DFT results

DFT-HSE06 run on Al on Si's site with added H near the interface of nitrided SiO2 on the polar faces of 4H-SiC, Si-face 4H-SiC(0001)/nitrided SiO2 interface 1, 5.8 Å on the 4H-SiC side (remark: one site in one model; this method missed its lab check) finished: isotropic C-13 hyperfine coupling of the atom with the most spin (charge state +1) = 28.8 MHz